Computed values

Mg₄Si₇O₁₈ (Cccm) was studied in DFT (r2SCAN), where its magnetization M equals 0.0 μB/atom.
Within RPBE, a (0001)-oriented surface of Ni₃Pb₂Sn (P3̄m1) (slab: large) (remark: relaxed again to a volume 9% larger than its try's) is found to have a H adsorption energy (RPBE) of 0.07 eV.
Within DFT (r2SCAN), BaPtBi (P-6m2) is found to have a magnetization M of 0.0 μB/atom.
NiMo₁₇S₃₆ (Amm2) was studied in HSE06+D3 (remark: the magnetic order is undecided), where its maximum magnetic moment on an individual atom equals 1.41 μB and its magnetic polarization J equals 0.05 T.
Within DFT (r2SCAN), Hf₁₀Ga₇ (P3̄1m) is found to have a magnetization M of 0.0 μB/atom.
A (1 1 0)-oriented surface of TlAsS₃ (Immm) was studied in r2SCAN+rVV10, where its surface energy equals 0.2 J/m^2.
BaIn2Te4 (Cccm) was studied in hybrid DFT (HSE06), where its theoretical smallest valence-to-conduction band separation at the same k-point equals 1.84 eV and its theoretical band-gap energy (incl. SOC) equals 1.40 eV.
FrRbS (P6̄2m) was studied in G₀W₀@r2SCAN, where its theoretical Eg,dir − Eg (G0W0, no excitonic effects) equals 0.00 eV.
Cs2GaTaSe4S (C2) was studied in r2SCAN+rVV10, where its formation enthalpy equals -1.2 eV atom⁻¹.
Ca₃La₂Si₄B₄O₂₀ (P1̄) was studied in hybrid DFT (HSE06), where its theoretical band gap Eg equals 6.8 eV.
A (3 3 1)-oriented surface of Sc₂NiGa (Fm3̄m) was studied in DFT (r2SCAN), where its electron work function equals 3.5 eV.
Cr₂SnF₈ (P1̄) was studied in DFT (r2SCAN), where its area-weighted mean surface energy from the Wulff construction equals 0.44 J/m^2, its fraction of the Wulff shape covered by the predominant {hkl} family equals 53 %, its Wulff shape flatness equals 2.12, its elongation of the equilibrium crystal habit equals 1.18 and its E_f of a 5 nm nanoparticle equals -2.850 eV atom⁻¹.
Within DFT-PBEsol, ScO (Fm-3m) is found to have a V/N of 11 Å3/atom.
LuCdAsSe (P6₃mc) was studied in r2SCAN+rVV10, where its shear modulus equals 24 GPa and its E-modulus equals 65 GPa.
Within DFT (r2SCAN), the (30-31) surface of MnPd3 (P63/mmc) is found to have a surface energy of 1.6 J/m^2.
Within optB86b-vdW, CuZnTe₂ (R3m) is found to have a V/N of 27 Å3/atom.
Pb2AcBr2F5 (C2/m) was studied in r2SCAN+rVV10, where its bulk modulus equals 50 GPa.
Within DFT (r2SCAN), gamma-TiAl is found to have a bulk modulus of 115 GPa. Experiment gives TiAl (γ, P4/mmm) a bulk modulus of 110 GPa (298 K).
Within DFT (r2SCAN), Sc₃TaC₂ (R3̄m) is found to have a bulk modulus of 112 GPa.
Within RPBE, Mo₂₀FeSi₄₂ (P2) (compare: mixture) is found to have a RPBE equilibrium volume of 13.66 Å3/atom, a formation energy computed using the RPBE functional of -0.414 eV atom⁻¹ and a maximum local magnetic moment (RPBE) of 1.51 μB.
Within hybrid DFT (HSE06), Rb₂SnF₄ (Pnma) is found to have a theoretical smallest valence-to-conduction band separation at the same k-point of 2.91 eV and a theoretical band-gap energy (incl. SOC) of 2.87 eV.
Within DFT (r2SCAN), KCa₄Ni₄Ru₈P₁₂ (Cmmm) is found to have a magnetization M of 0.0 μB/atom.
Within hybrid DFT (HSE06), NaTaMoO6 (C2/c) is found to have a formation enthalpy of -2.4 eV atom⁻¹.
CsSc3Ru2Sn (I4/mmm) (no spin) was studied in DFT (r2SCAN), where its V/N equals 30 Å3/atom.